Calculated properties

Within r2SCAN meta-GGA, Eu₂BN₂Br in R3̄m, No. 166 (absolute temperature 600 K) is found to have a 3rd-order/2nd-order force ratio in percent for thermal displacements with classical statistics of 27, a percent 4-phonon contribution to τ⁻¹ of heat-carrying phonons of 36 and a wave-like tunneling share of κ_L in percent of 8.

Within r2SCAN meta-GGA, Ba2ZnMoO6 in Fm-3m is found to have a one-dimensional rms displacement of Ba atoms at 298 K of 0.079 Å, a one-dimensional rms displacement of Zn atoms at 298 K of 0.082 Å, a one-dimensional rms displacement of Mo atoms at 298 K of 0.059 Å and a one-dimensional rms displacement of O atoms at 298 K of 0.086 Å.

Within r2SCAN meta-GGA, BaCaCuO₃ in C2/m, No. 12 (absolute temperature 600 K) is found to have a κ_L,a of 2.3 W m-1 K-1, a phonon thermal conductivity along b of 2.7 W m-1 K-1 and a phonon thermal conductivity parallel to c of 1.7 W m-1 K-1.

CoGaAlO₄ in P4₁, No. 76 was studied in r²SCAN+U, where its root-mean-square displacement of cobalt along the c axis at 298 K equals 0.064 Å, its root mean square atomic displacement (Co, ⊥ c, 298 K) equals 0.062 Å, its root-mean-square displacement of gallium along the c axis at 298 K equals 0.058 Å, its root mean square atomic displacement (Ga, ⊥ c, 298 K) equals 0.056 Å, its root-mean-square displacement of aluminum along the c axis at 298 K equals 0.058 Å and its root mean square atomic displacement (Al, ⊥ c, 298 K) equals 0.058 Å.